{"formula": "ferroelectric lithium metatantalate", "case": "Nb replacing Li, 1 in 8", "xc": "DFT-PBEsol", "substitution energy [eV]": 3.2}
{"formula": "calcium magnesium copper silicide (Ca2MgCu4Si3)", "sg": "No. 115", "case": "Bi replacing Si (4-fold site), 1 in 12", "xc": "hybrid DFT (HSE06)", "substitution energy [eV]": -0.2}
{"formula": "S6Ta3Te2W", "sg": "No. 1", "case": "Se replacing S (next to 2 Ta and 1 W), 1 in 24", "xc": "rVV10", "substitution energy [eV]": 0.6}
{"formula": "BaAu4In6 intermetallic", "sg": "No. 187", "case": "Ag replacing In (11-fold site), 1 in 18", "xc": "hybrid DFT (HSE06)", "remark": "doubtful", "substitution energy [eV]": 0.1}
{"formula": "titanium sulfide (Ti3S)", "sg": "No. 63", "case": "P replacing S, 1 in 6", "xc": "PET-OMat-S (machine-learned potential)", "substitution energy [eV]": 0.0}
{"formula": "BGaNP", "sg": "No. 26", "case": "Ge replacing B, 1 in 8", "xc": "DFT (LDA)", "remark": "doubtful: it includes the strain energy of another functional's geometry", "substitution energy [eV]": 1.9}
{"formula": "silver aluminum disulfide", "sg": "No. 156", "case": "Cr replacing Ag, 1 in 9", "xc": "DFT-PBEsol", "substitution energy [eV]": 0.8}
{"formula": "ZrMn2Pd9", "sg": "P4/mmm", "case": "Ag substituting for Pd (site 4 of 4), 1 in 18", "xc": "PET-OMat-S (machine-learned potential)", "substitution energy [eV]": 0.5}
{"formula": "iron germanide (Fe13Ge3)", "sg": "No. 221", "case": "Mo replacing Ge, 1 in 6", "xc": "r2SCAN+rVV10", "remark": "doubtful: it includes the strain energy of another functional's geometry", "substitution energy [eV]": 0.7}
{"formula": "Ta4Nb3V intermetallic", "sg": "No. 123", "case": "Mo replacing Nb (14-fold site), 1 in 12", "xc": "DFT-PBEsol", "substitution energy [eV]": -0.3}
{"formula": "lanthanum germanide (La4Ge3)", "sg": "No. 220", "case": "Bi replacing Ge, 1 in 12", "xc": "hybrid DFT (HSE06)", "substitution energy [eV]": -0.3}
{"formula": "delafossite CuO2Sc", "sg": "No. 166", "case": "Te replacing Cu, 1 in 7", "xc": "r2SCAN+rVV10", "remark": "doubtful: it includes the strain energy of another functional's geometry", "substitution energy [eV]": 0.9}
{"formula": "2H-molybdenum(IV) telluride", "sg": "No. 194", "case": "Ir replacing Mo, 1 in 8", "xc": "hybrid DFT (HSE06)", "remark": "doubtful: it includes the strain energy of another functional's geometry", "substitution energy [eV]": 1.4}
{"formula": "strontium titanium vanadium oxide (SrTiVO5)", "sg": "No. 15", "case": "La replacing Sr, 1 in 4", "xc": "hybrid DFT (HSE06)", "remark": "doubtful: it includes the strain energy of another functional's geometry", "substitution energy [eV]": -0.8}
{"formula": "Sr3Pd intermetallic", "sg": "No. 63", "case": "Hf replacing Sr (14-fold site), 1 in 18", "xc": "SCAN+rVV10", "remark": "doubtful: it includes the strain energy of another functional's geometry", "substitution energy [eV]": 1.8}
{"formula": "tetragonal SrTiO3", "sg": "I4/mcm", "case": "F substituting for O (6-fold site), 1 in 24", "xc": "SOGGA", "remark": "doubtful: it includes the strain energy of another functional's geometry", "substitution energy [eV]": -0.5}